Calculated properties

According to PET-OMat-S (machine-learned potential), trigonal CdZnSSe (space group P3m1, No. 156) (+1% biaxial strain in (0001), no Poisson relaxation) has a strain energy Es of 1.848 meV per atom and a mean in-plane stress (negative in compression) of 1.163 GPa. At the PET-OMat-S (machine-learned potential) level, orthorhombic Nb3MoN4 (space group Pmm2, No. 25) (ε_[010] = +3%, uniaxial) shows a strain energy Es of 16.44 meV per atom and an axial stress under uniaxial loading (tensile positive) of 15.97 GPa.